Computed values

LDA run on Mo4IrPt3 (Pmm2) finished: formation enthalpy = -0.38 eV atom⁻¹
LDA run on In2GaAl2Sb5 (Imm2) (remark: doubtful: it includes the strain energy of another functional's geometry) finished: formation enthalpy = -0.12 eV atom⁻¹
PBEsol run on monoclinic Al3Ga2P4Sb (Cm) (remark: doubtful: it includes the strain energy of another functional's geometry) finished: formation enthalpy = -0.38 eV atom⁻¹
PBE run on monoclinic ordered InBr0.5I0.5 (C2/m) (remark: doubtful: it includes the strain energy of another functional's geometry) finished: formation enthalpy = -0.64 eV atom⁻¹
PBE run on BiSi2TaO8 (I-4m2) finished: formation enthalpy = -2.34 eV atom⁻¹
PET-MAD-S 1.6 (machine-learned potential) run on monoclinic C3N3Nb2Ti4 (Pm) finished: formation enthalpy = -1.33 eV atom⁻¹
r2SCAN run on CoIrNi2Si8 (R-3m) finished: formation enthalpy = -0.42 eV atom⁻¹
PW91 run on monoclinic Al2As5GaInSb (Cm) (remark: doubtful: it includes the strain energy of another functional's geometry) finished: formation enthalpy = -0.21 eV atom⁻¹